Calculated properties

* KNaNdTaO5 (P4/nmm), (111) surface: DFT (r2SCAN) E<sub>surf</sub> 0.8 J/m²